Computed values

Crystal	Case	Method	Remark	Result
clean Si0.5Ge0.5(001)-2×1	band of the antisymmetric Ge-H stretch of GeH3 bonded to Si (one mode per cell) at the reacting site after the step GeH4(g) → GeH3* + H* (at the two atoms of one dimer (bare Si and bare Si)), supercell cross-section 2.5 nm²	rev-vdW-DF2	the product may have lower forms	harmonic wavenumber 2064 cm-1
amorphous Ga-Zn-O with Ga:Zn = 1:5	Zn atom (neighbours O at 1.92, 1.96, 1.97 and 1.99 Å; nearest metal Zn at 2.90 Å), defect-free, melt-quenched sample 1	r2SCAN ΔSCF	not checked against measurements; a learned potential made the glass	core-level Zn 2p binding-energy shift (relative to its element's mean in the defect-free film) -0.09 eV